hexagonal Nb$_{5}$Ga$_{2}$N$_{4}$ (No. 187), no spin by r²SCAN => D$_{calc}$ 7.84 g/cc, cohesion energy 6.16 eV per atom, D(E$_{F}$) 0.228 per eV per atom
Hf3Te2 (I4/mmm) by r²SCAN => D$_{calc}$ 10.20 g/cc, energy relative to the most stable decomposition products -41 meV atom⁻¹, cohesion energy 5.42 eV per atom, D(E$_{F}$) 0.37 per eV per atom